rev-vdW-DF2 gives a bilayer of MoSiGeN4 (N-Ge-N-Mo-N-Si-N from the bottom) on WSi2N4 in AbBcBbA CbBaBbC stacking (sites lettered from the bottom, anions in capitals, strained to a common lattice) (remark: not checked against measurements) a valence band maximum relative to the vacuum above of -4.730 eV and a conduction band minimum relative to the vacuum above of -3.953 eV.